Computed values

Q: What does DFT-PBE give for ordered PdGe0.25Si0.75 (R3)?
A: The V/N is 15.0 Å^3/atom.

Q: What does MACE-MPA-0 (machine-learned potential) give for CaTe (P63/mmc)?
A: The GH is 7.22 GPa, the Hill Young's modulus EH is 19.98 GPa and the Hill-averaged Poisson ratio is 0.383.

Task: estimate the DFT-PBEsol result for Ca2AlAsO6 (Fm-3m) (external pressure of 6 GPa).
Answer: hole effective mass (harmonic mean over directions) 0.896 m_e

Task: estimate the PBE+D3(BJ) result for ordered InSe0.5S0.5 (P-6m2).
Answer: lowest Γ-point phonon frequency excluding acoustic modes (imaginary reported as negative) 20.11 cm⁻¹

Q: What does PET-OMAD-S (machine-learned potential) give for ScZnAlO4 (R3m) ((0001)-plane biaxial strain: -1%)?
A: The E_strained − E_unstrained is 2.119 meV per atom and the average in-plane stress (σxx + σyy)/2 (tensile > 0) is -3.215 GPa.

Q: What does DFT-PBE give for MgCd2O3 (P-3m1) ((0001)-plane biaxial strain: -2%)?
A: The lowest Γ-point phonon frequency excluding acoustic modes (imaginary reported as negative) is 89.88 cm⁻¹.

Q: What does DFT-PBEsol give for LiTl3Ga3Bi (P4mm)?
A: The formation energy is -0.04 eV/atom.

Q: What does DFT-PBEsol give for NiCu (P63/mmc) (remark: doubtful)?
A: The D(E) averaged from about 0.2 eV below to about 0.2 eV above EF is 0.857 states/eV per atom.

Task: estimate the DFT (LDA) result for CdHgSSe (P3m1) (+2% biaxial strain in the (0001) plane).
Answer: V/N 26.5 Å^3/atom

Experiment gives HgS (F-43m) a density of 7730 kg/m³ (β, 298 K) and a = 5.85 Å (zincblende, 300 K).
Task: estimate the DFT-r2SCAN result for β-HgS (F-43m).
Answer: ρ 7.380 g/cm^3, nearest-neighbor distance averaged over all atoms 2.571 Å, a-axis length 5.938 Å and d_min(Hg–any atom) 2.571 Å

Q: What does DFT-PBEsol give for Mg3Zn3S4Se2 (Cm)?
A: The ρ is 4.069 g/cm^3, the nearest-neighbor distance averaged over all atoms is 2.386 Å, the a-axis length is 13.11 Å, the lattice parameter b is 3.742 Å, the c-axis lattice parameter is 9.973 Å and the angle between the a and c axes of the conventional cell is 112.2 deg.

Experiment gives unstrained Se (trigonal, P3121) a hole mass of 1.4 m_e (density-of-states).
Task: estimate the r2SCAN+D3(BJ) result for gray Se (ε_[11-20] = -2.25%, uniaxial) (remark: doubtful).
Answer: hole effective mass (harmonic mean over directions) 0.375 m_e

Q: What does DFT (LDA) give for FeIrNi2 (Fm-3m) (remark: doubtful)?
A: The calculated band-gap energy is 0.00 eV.

Q: What does MACE-MPA-0+D3(BJ) (machine-learned potential) give for NaBiHfTiO6 (F-43m)?
A: The V/N is 12.6 Å^3/atom.

Task: estimate the PET-OMat-S (machine-learned potential) result for K2OsBr6 (Fm-3m) ([001] axis strained by +2%, remaining dimensions unchanged).
Answer: E_strained − E_unstrained 0.654 meV per atom and σ_uniaxial (tensile > 0) 0.296 GPa

Q: What does PBE0@PBE give for GaAsP2Se6 (R3)?
A: The calculated lowest direct bandgap is 1.961 eV.